CuP<sub>15</sub> (No. 2) | DFT-HSE06 | theoretical band gap with spin-orbit coupling 1.78 eV
Gd<sub>3</sub>Ni<sub>8</sub>Sn<sub>4</sub> (No. 186) | DFT-r2SCAN | theoretical band gap with spin-orbit coupling 0.00 eV
BaMgAu<sub>2</sub>Si<sub>2</sub> (No. 164) | DFT-r2SCAN | theoretical band gap with spin-orbit coupling 0.00 eV
Fe<sub>4</sub>Ir<sub>3</sub>Pd (No. 47) | DFT-r2SCAN | theoretical band gap with spin-orbit coupling 0.00 eV
Ca<sub>4</sub>CeTh<sub>3</sub>As<sub>8</sub> (No. 166) | r2SCAN+rVV10 | theoretical band gap with spin-orbit coupling 0.53 eV
La<sub>2</sub>IrGa<sub>2</sub> (No. 12) | DFT-r2SCAN | theoretical band gap with spin-orbit coupling 0.00 eV
SrIrPd2Al4 (R-3m) | DFT-r2SCAN | theoretical band gap with spin-orbit coupling 0.00 eV
TiNb<sub>3</sub>Ir<sub>4</sub> (No. 123) | DFT-r2SCAN | theoretical band gap with spin-orbit coupling 0.00 eV
Ca<sub>2</sub>AlSn<sub>2</sub> (No. 12) | DFT-r2SCAN | theoretical band gap with spin-orbit coupling 0.00 eV
Cu<sub>3</sub>InTe<sub>4</sub> (No. 115) | DFT-HSE06 | theoretical band gap with spin-orbit coupling 0.00 eV
SrPdTe (No. 187) | DFT-HSE06 | theoretical band gap with spin-orbit coupling 0.00 eV
SrWO<sub>2</sub>N (No. 1) | DFT-r2SCAN | theoretical band gap with spin-orbit coupling 0.00 eV
Hf<sub>2</sub>NbRh (No. 123) | DFT-r2SCAN | theoretical band gap with spin-orbit coupling 0.00 eV
SrPd3Bi2 (C2/m) | DFT-r2SCAN | theoretical band gap with spin-orbit coupling 0.00 eV
Sn<sub>2</sub>SbO<sub>6</sub> (No. 136) | DFT-HSE06 | theoretical band gap with spin-orbit coupling 0.00 eV
Ba7Pt2Au2In (I4/mmm) | DFT-r2SCAN | theoretical band gap with spin-orbit coupling 0.00 eV
Ni<sub>2</sub>Pt (No. 62) | DFT-r2SCAN | theoretical band gap with spin-orbit coupling 0.00 eV
LaYTe<sub>6</sub> (No. 38) | DFT-HSE06 | theoretical band gap with spin-orbit coupling 0.00 eV
Ca<sub>5</sub>Bi<sub>2</sub>Sb<sub>2</sub> (No. 64) | DFT-HSE06 | theoretical band gap with spin-orbit coupling 0.00 eV
Ba<sub>4</sub>PtAu<sub>2</sub> (No. 12) | DFT-r2SCAN | theoretical band gap with spin-orbit coupling 0.00 eV
Ba<sub>2</sub>PtCu<sub>3</sub>Sb<sub>4</sub> (No. 115) | DFT-r2SCAN | theoretical band gap with spin-orbit coupling 0.00 eV
Y<sub>7</sub>OsBr<sub>12</sub> (No. 148) | r2SCAN+rVV10 | theoretical band gap with spin-orbit coupling 0.00 eV
Sc<sub>2</sub>TaRu<sub>3</sub> (No. 65) | DFT-r2SCAN | theoretical band gap with spin-orbit coupling 0.00 eV
IrPdSb (No. 11) | DFT-HSE06 | theoretical band gap with spin-orbit coupling 0.00 eV